## In3AuCo (space group P3m1, trigonal), Pb_In center (9-fold site), 1 in every 18 substituted
PBEsol results
density of states within about 0.4 eV of the Fermi level: 0.397 states/eV per atom